Computed values

| crystal | system | theory | remark | distance of closest approach at 1 eV [Å] | distance of closest approach at 3 eV [Å] | distance of closest approach at 10 eV [Å] | distance of closest approach at 30 eV [Å] | distance of closest approach at 100 eV [Å] | distance of closest approach at 300 eV [Å] |
|---|---|---|---|---|---|---|---|---|---|
| neutral Cu atom interacting with a neutral As atom in vacuum | lowest-energy electronic solution found, head-on encounter, energy as ECM | scalar-relativistic CCSD(T) | not checked against measurements | 1.710 | 1.620 | 1.446 | 1.238 | 0.996 | 0.791 |